Calculated properties

ordered Hf0.75Zr0.25Se2 (C2/m, #12), P-3m1 order by PBE+D3(BJ) => energy difference ΔE with respect to the C2/m ordered configuration 0.061 meV per atom
YScIn2N4 (Cm) by LDA => energy difference ΔE with respect to the C2/m ordered configuration 11.47 meV per atom
MoSeTe (P63mc, #186) by PET-MAD-S 1.6 (machine-learned potential) (remark: doubtful: it includes the strain energy of another functional's geometry) => energy difference ΔE with respect to the C2/m ordered configuration 5.506 meV per atom
Pb2ScTaS6 (Pmna) by r²SCAN (remark: doubtful: it includes the strain energy of another functional's geometry) => energy difference ΔE with respect to the C2/m ordered configuration 21.88 meV per atom
ZrTiN2 (C2/m), R-3m order by LAK (remark: doubtful: it includes the strain energy of another functional's geometry) => energy difference ΔE with respect to the C2/m ordered configuration -1.694 meV per atom
ordered Mg0.5Zn0.5O (C2, #5) by SevenNet-l3i5 (machine-learned potential) => energy difference ΔE with respect to the C2/m ordered configuration 1.110 meV per atom
Na2CaZrO4 (P-1, #2) by r²SCAN (remark: doubtful: it includes the strain energy of another functional's geometry) => energy difference ΔE with respect to the C2/m ordered configuration -12.03 meV per atom
Hf2CN (Cm) by LDA (remark: doubtful: it includes the strain energy of another functional's geometry) => energy difference ΔE with respect to the C2/m ordered configuration -8.405 meV per atom